With RPBE, we obtain for ordered Hf0.5Ti0.5N in P-6m2, no. 187 (remark: doubtful) a ⟨vF⟩ of 4.299 10⁵ m/s.
Calculations on AlCu in P4/nmm, no. 129 with WC (remark: doubtful) yield a ⟨vF⟩ of 9.183 10⁵ m/s.
Calculations on half-Heusler NbCoSb ((001)-plane biaxial strain: +0.8%) with DFT (r2SCAN) yield a ⟨vF⟩ of 2.184 10⁵ m/s, an E(ε) − E(0) of 2.026 meV/atom and an average of the two in-plane principal stresses (tension taken as positive) of 2.404 GPa.
Calculations on CuAu-type LiBi (under 1 GPa) with DFT (PBE) yield a ⟨vF⟩ of 14.07 10⁵ m/s.
With PW91, we obtain for TaNbAsP in Imm2, no. 44 (uniaxial strain ∥ [100]: +1%) a ⟨vF⟩ of 3.208 10⁵ m/s.
Calculations on PdCd3 in Pm-3m with DFT (PBE) (remark: doubtful) yield a ⟨vF⟩ of 11.95 10⁵ m/s.
Calculations on iron monosilicide (FeSi) in Pm-3m, no. 221 with DFT (r2SCAN) yield a ⟨vF⟩ of 1.925 10⁵ m/s and a relative total energy (P213 phase taken as zero) of 3.28 meV/atom.
Calculations on SnAl3 in Cmmm, no. 65 with DFT (PBE) (remark: doubtful) yield a ⟨vF⟩ of 11.09 10⁵ m/s.
With DFT (PBEsol), we obtain for L12 TiPt3 a ⟨vF⟩ of 2.593 10⁵ m/s, a G_VRH of 125.1 GPa, a Young's modulus (Voigt–Reuss–Hill average) of 324.7 GPa, a second-order elastic constant C11 of 387.6 GPa, a second-order elastic constant C12 of 207.8 GPa and a second-order elastic constant C44 of 156.1 GPa.
With DFT (LDA), we obtain for AgNiAl2 in P-6m2, no. 187 a ⟨vF⟩ of 7.273 10⁵ m/s.
With DFT (PBEsol), we obtain for δ-TiH2 in Fm-3m (-2.25% biaxial strain in the (110) plane) (remark: doubtful) a ⟨vF⟩ of 2.052 10⁵ m/s.
Calculations on TiCo2Be in Fm-3m, no. 225 with DFT (LDA) yield a ⟨vF⟩ of 3.361 10⁵ m/s.
With DFT (PBE), we obtain for tantalum mononitride (TaN) in P6_3mc, no. 186 (remark: doubtful) a ⟨vF⟩ of 2.846 10⁵ m/s.
With SCAN, we obtain for MnFeAuAl in F-43m, no. 216 a ⟨vF⟩ of 4.903 10⁵ m/s and a max. atomic spin moment ms of 3.451 Bohr magnetons.
Calculations on NiAg2 in Immm, no. 71 with DFT (PBEsol) yield a ⟨vF⟩ of 4.691 10⁵ m/s.
With DFT (PBE), we obtain for hafnium mononitride (HfN) in P6_3/mmc, no. 194 (+2.4% axial strain along [0001] at fixed cross-section) (remark: doubtful) a ⟨vF⟩ of 4.986 10⁵ m/s.
Calculations on L12 lanthanum tristannide with PBE+SOC yield a ⟨vF⟩ of 5.477 10⁵ m/s.
Calculations on ruthenium metal (Ru) in P6_3/mmc, no. 194 with DFT (PBEsol) yield a ⟨vF⟩ of 5.230 10⁵ m/s.
Calculations on Pb2CGe in R3m (+3.6% shear strain between [0001] and [1-100]) with DFT (PBEsol) (remark: doubtful) yield a ⟨vF⟩ of 7.998 10⁵ m/s.
Calculations on CdGeBi2 in P-4m2, no. 115 with DFT (PBE) (remark: doubtful) yield a ⟨vF⟩ of 6.199 10⁵ m/s.
Calculations on Cd2Bi in P6/mmm (on the lattice of In2Bi) with LAK yield a ⟨vF⟩ of 8.270 10⁵ m/s.
With DFT (r2SCAN), we obtain for L12 NiPt3 in Pm-3m (remark: doubtful) a ⟨vF⟩ of 3.227 10⁵ m/s.
Calculations on zirconium(IV) sulfide (ZrS2) in Fm-3m, no. 225 with PBE+D3(BJ) yield a ⟨vF⟩ of 3.337 10⁵ m/s.
Calculations on hcp gold (+1.6% biaxial (11-20) strain at constant perpendicular cell length) with PBE+D3 yield a ⟨vF⟩ of 12.27 10⁵ m/s and an average of the two in-plane principal stresses (tension taken as positive) of 4.253 GPa.